Sn₂GeSi₂ (R3̄m, rhombohedral), -1.6% isotropic strain within the (0001) plane; PET-MAD-S 1.6 (machine-learned potential); volume per atom: 26 Å3/atom